First-principles data

Ba2NdMoO6 [P-1]
functional: r2SCAN+U
hole mass (at 19° from the normal to the ab plane): 2.9 m_e
hole mass (at 44° from b): 3.3 m_e
hole mass (at 44° from the normal to the bc plane): 23 m_e

C6H9ClN4O5 [P-1]
functional: r2SCAN+rVV10
hole mass (at 3° from [110]): 1.6 m_e
hole mass (along [1−10]): 2.7 m_e

α-PbO2-type MgF2
functional: r²SCAN
hole mass (along a): 4.0 m_e
hole mass (along b): 12 m_e
hole mass (along c): 14 m_e

TlInCl2 [Amm2]
functional: r2SCAN+rVV10
hole mass (along a): 0.25 m_e
hole mass (along b): 0.41 m_e
hole mass (along c): 3.2 m_e

(NH3OH)2TiF6·2H2O [P21/c]
functional: r2SCAN+U+rVV10
hole mass (along b): 3.4 m_e
hole mass (at 12° from c): 12 m_e
hole mass (at 12° from the normal to the bc plane): 31 m_e

C16H13NO3S [P-1]
functional: r2SCAN+rVV10
hole mass (at 6° from [1−11]): 2.6 m_e
hole mass (at 20° from [1−1−1]): 4.9 m_e
hole mass (at 17° from [110]): 9.5 m_e

NiFeCl5 [C2/c]
functional: r2SCAN+U+rVV10
hole mass (at 2° from c): 0.94 m_e
hole mass (along b): 3.6 m_e
hole mass (at 2° from the normal to the bc plane): 14 m_e

CaErAgTe3 [P21/m]
functional: r2SCAN+rVV10
hole mass (along b): 0.18 m_e
hole mass (normal to the bc plane): 1.1 m_e
hole mass (along c): 2.3 m_e

CoAsP [P21]
functional: r²SCAN
hole mass (at 6° from [101]): 0.37 m_e
hole mass (along b): 0.83 m_e
hole mass (at 5° from [10−1]): 1.1 m_e

KGeSb [R3m]
functional: r2SCAN+rVV10
hole mass (in the ab plane): 1.4 m_e
hole mass (along c): 0.14 m_e

BaNiF4 [Cmc21]
functional: r2SCAN+U
hole mass (along c): 3.7 m_e

(CH3NH3)2KRuBr6 [P-3m1]
functional: r2SCAN+rVV10
hole mass (in the ab plane): 3.6 m_e
hole mass (along c): 10 m_e

Rb7NbAs4 [Pmn21]
functional: r2SCAN+rVV10
hole mass (along a): 1.5 m_e
hole mass (along b): 2.3 m_e
hole mass (along c): 4.9 m_e

RbKCO3 [C2/c]
functional: r²SCAN
hole mass (at 7° from a): 4.5 m_e
hole mass (along b): 5.5 m_e

CsLiSi2O5 [P21]
functional: r²SCAN
hole mass (along b): 13 m_e
hole mass (at 7° from the normal to the bc plane): 20 m_e
hole mass (at 7° from c): 33 m_e

CuMg14ZnO16 [P4/mmm]
functional: r²SCAN
hole mass (in the ab plane): 33 m_e
hole mass (along c): 2.1 m_e